Calculated properties

At the r²SCAN+rVV10 level, initially bare Ge(100), with buckled dimers (p(2×2)), after adsorbing 7.8 Cl per nm² (1.28 nm² cell) (remark: a rebuilt layer, which a real surface needn't reach; from a provisional projection) shows a mean ICOHP of the intact back bonds to Ge before the modification (surface Ge bonded to 1 Cl of the added atoms) of -4.90 eV and a mean ICOHP of the intact back bonds to Ge after the modification (surface Ge bonded to 1 Cl of the added atoms) of -4.95 eV.